Computed values

Li4AgBr5 [R-3m], in the unit cell of Li4AgCl5; r2SCAN (remark: doubtful); mh* (harmonic average over directions) 1.383 mₑ
NbS2, sheet; PET-OMAD-S (machine-learned potential) (remark: without LO-TO splitting); maximum zone-center phonon frequency (no LO-TO splitting) 386 cm-1